First-principles data

- C15 Pt2Ca: DFT-r2SCAN E_f -1.03 eV per atom
- monoclinic yttrium tungsten oxide Y2W2O7 (space group Cm): r²SCAN+rVV10 E_f -2.88 eV per atom
- monoclinic Ta-Mo-Mn compound Ta5Mo4Mn (space group C2/m): DFT-r2SCAN E_f -0.16 eV per atom
- monoclinic Ni7PbB16O32 (space group C2): r²SCAN+U E_f -2.22 eV per atom
- GdDyC4 (space group Cmmm): DFT-PBEsol E_f -0.20 eV per atom
- Ti4Ga5Sn (space group P4/m): DFT-r2SCAN E_f -0.45 eV per atom
- TbTi2Ga4 (space group I4/mmm): DFT-r2SCAN E_f -0.61 eV per atom
- RuPt8Ga7Sn8 (space group F-43m): DFT-r2SCAN E_f -0.47 eV per atom
- Ruddlesden–Popper Zr2Ba3O7: r²SCAN+rVV10 E_f -3.54 eV per atom
- monoclinic C6H5ON2Cl (space group P21/c): r²SCAN+rVV10 E_f -0.20 eV per atom
- monoclinic lanthanum bismuth tantalum oxide La12Bi3TaO28 (space group C2/m): r²SCANh E_f -3.12 eV per atom
- δ-CaTeO3: r²SCAN+rVV10 E_f -2.13 eV per atom [experiment: CaTeO3 (phase not stated): formation enthalpy -1123 kJ/mol]
- rhombohedral VCu3Te3Se (space group R3m): DFT-HSE06 E_f -0.42 eV per atom
- Ti2NbBi (space group P42/mmc): DFT-PBEsol E_f -0.11 eV per atom
- orthorhombic InSbS3 (space group Pnma): HSE06+D3 E_f -0.52 eV per atom
- orthorhombic scandium rhodium germanide ScRhGe (space group Pnma): DFT-r2SCAN E_f -1.05 eV per atom
- La2MgNi2 (space group P4/mbm): DFT-r2SCAN E_f -0.25 eV per atom
- monoclinic tungsten oxide W10O29 (space group P2/m): r²SCAN+U+rVV10 E_f -2.17 eV per atom [experiment: formation enthalpy -16200 kJ/mol for W20O58, or -2.15 eV/atom (monoclinic)]
- tetragonal Pt-Sn compound Pt2Sn (space group I4/mmm): DFT-r2SCAN E_f -0.41 eV per atom
- orthorhombic barium cadmium sulfide BaCdS2 (space group Pnma): DFT-r2SCAN E_f -1.62 eV per atom
- hexagonal Ti-Nb-Ga compound TiNbGa (space group P63/mmc): DFT-r2SCAN E_f -0.47 eV per atom
- hexagonal Ti3Se3S (space group P63/m): DFT-r2SCAN E_f -1.47 eV per atom
- monoclinic bismuth scandium telluride BiSc6Te5 (space group C2/m): r²SCAN+rVV10 E_f -1.22 eV per atom
- cubic scandium tin boride Sc3SnB (space group Pm-3m): DFT-r2SCAN E_f -0.69 eV per atom
- rhombohedral silver bismuth telluride Ag3BiTe3 (space group R-3): DFT-r2SCAN E_f -0.13 eV per atom
- hexagonal titanium niobium gallium carbide Ti2Nb2GaC3 (space group P63/mmc): DFT-r2SCAN E_f -0.78 eV per atom
- trigonal silver platinum selenide AgPt2Se3 (space group P-3m1): DFT-r2SCAN E_f -0.38 eV per atom
- monoclinic Fe6ZnMgCa8Si16O48 (space group C2): r²SCAN+U E_f -2.98 eV per atom
- tetragonal Pt-Cu-Al compound PtCu5Al2 (space group P-4m2): DFT-r2SCAN E_f -0.34 eV per atom
- hexagonal Dy-Cu-Sn compound DyCuSn (space group P63mc): DFT-r2SCAN E_f -0.68 eV per atom
- tetragonal Cu-Ag compound Cu3Ag (space group P4/nmm): DFT-r2SCAN E_f 0.06 eV per atom
- rhombohedral Sr-Pd-Ga compound Sr2PdGa (space group R3m): r²SCAN+rVV10 E_f -0.55 eV per atom